With DFT-r2SCAN, we obtain for Al4CO4 (aluminium tetraoxycarbide) [Cmc21] (uniaxial strain ε = -2% along [010]) (remark: without LO-TO splitting) a top zone-centre optical mode of 927 1/cm. With HISS, we obtain for TaVCSe2 [P3m1] (in the unit cell of TaNbCSe2) a mean density of states in a window of roughly ±0.2 eV centred on EF of 0.260 states/eV per atom. With DFT-HSE06, we obtain for VBiTe [Pmn21] (remark: not the ground state) a magnetization M of 0.95 μB/atom. With DFT-PBEsol, we obtain for Ca2Mn4PbGe3 [Amm2] (in the unit cell of Ba2Mn4PbGe3) a magnetization M of 0.92 μB/atom. Calculations on SrSiO3 (strontium metasilicate) [Pm-3m] (uniaxial strain ∥ [110]: +3%, transverse dimensions constant) with LC-ωPBE yield a calculated lowest direct bandgap of 10.56 eV. With WC, we obtain for LaMnGa [P4/nmm] (remark: not the ground state) a magnetization M of 0.86 μB/atom. Calculations on Ti3VC2As2 [P3m1] with DFT-HSE06 (remark: doubtful: it includes the strain energy of another functional's geometry) yield a formation energy of -0.96 eV atom⁻¹. With DFT-PBEsol, we obtain for Y2HfNbSi2 [P-4m2] (remark: without LO-TO splitting) a top zone-centre optical mode of 293 1/cm. Calculations on Cs2RuCl6 [Fm-3m] with DFT-PBEsol yield a volume per atom of 28.9 A^3/atom. Calculations on Ca2LaBiO6 [C2/m] with MGGAC yield a directional harmonic mean hole mass ⟨1/mh*⟩⁻¹ of 1.674 mₑ. Calculations on Hf3TiC2N2 [P4mm] with DFT-r2SCAN yield a calculated bandgap energy of 0.00 eV. Calculations on W3NbSi8 [P4/mmm] with DFT-r2SCAN yield a formation energy of -0.34 eV atom⁻¹. Calculations on Pd5InSe [P4/mmm] with DFT-PBEsol yield a formation energy of -0.39 eV atom⁻¹. Calculations on Sn3PbF4Br4 [Cm] with SOGGA (remark: doubtful: it includes the strain energy of another functional's geometry) yield a formation energy of -1.57 eV atom⁻¹. With LAK, we obtain for NbMnRuIr [F-43m] (+1% biaxial strain parallel to (111)) a magnetization M of 1.23 μB/atom. With DFT-r2SCAN, we obtain for CdGaAsTe [R3m] a volume per atom of 28.4 A^3/atom.